Calculated properties

crystal, space group, method, result
Fe2Y5Ca2, Cmce, r2SCAN meta-GGA, distance between nearest iron atoms 2.24 Å; nearest-neighbour Y–Fe distance 3.00 Å; distance between nearest calcium atoms 3.75 Å
NbBr3F6, P-1, r²SCAN+rVV10, nearest-neighbour Nb–F distance 1.87 Å; distance between nearest bromine atoms 2.31 Å
Au3Pd9La, C2/m, r2SCAN meta-GGA, distance between nearest palladium atoms 2.64 Å; nearest-neighbour Pd–Au distance 2.68 Å; nearest-neighbour La–Pd distance 3.21 Å
AlCoFe6, Cmmm, r2SCAN meta-GGA, nearest-neighbour Fe–Co distance 2.44 Å; distance between nearest iron atoms 2.46 Å; nearest-neighbour Fe–Al distance 2.52 Å
ScLuO2, R-3m, r2SCAN meta-GGA, nearest-neighbour Sc–O distance 2.02 Å; nearest-neighbour Lu–O distance 2.25 Å
Pd2Rh, Immm, r2SCAN meta-GGA, distance between nearest palladium atoms 2.72 Å; distance between nearest rhodium atoms 2.74 Å
RuNi9Ti2, P4/mmm, r2SCAN meta-GGA, distance between nearest nickel atoms 2.52 Å; nearest-neighbour Ti–Ni distance 2.52 Å; nearest-neighbour Ni–Ru distance 2.53 Å
C6H7ClN2O3, P21/c, r²SCAN+rVV10, nearest-neighbour H–N distance 1.06 Å; nearest-neighbour C–H distance 1.08 Å; nearest-neighbour O–N distance 1.22 Å; nearest-neighbour C–O distance 1.31 Å; distance between nearest carbon atoms 1.37 Å; nearest-neighbour H–Cl distance 1.96 Å
Sc2Ru3Sn, P-3m1, r2SCAN meta-GGA, nearest-neighbour Sc–Ru distance 2.70 Å; nearest-neighbour Ru–Sn distance 2.72 Å
NbPdP, Pnma, r2SCAN meta-GGA, nearest-neighbour Pd–P distance 2.37 Å; nearest-neighbour Nb–P distance 2.61 Å
Sn4Cu4Sr3, I-43m, r2SCAN meta-GGA, nearest-neighbour Cu–Sn distance 2.59 Å; nearest-neighbour Sr–Sn distance 3.33 Å
PuCa2NaO6, P21/c, r2SCAN meta-GGA, nearest-neighbour Pu–O distance 1.98 Å; nearest-neighbour Na–O distance 2.27 Å; nearest-neighbour Ca–O distance 2.33 Å